| compound | symmetry | method | 450 nm reflectance [%] | 550 nm reflectance [%] | 633 nm reflectance [%] | 650 nm reflectance [%] |
|---|---|---|---|---|---|---|
| Pd2Pt3Ti3 | Immm | DFT (r2SCAN) | 52 | 51 | 51 | 52 |
| MgMn4Zr | F-43m | DFT (r2SCAN) | 53 | 56 | 62 | 62 |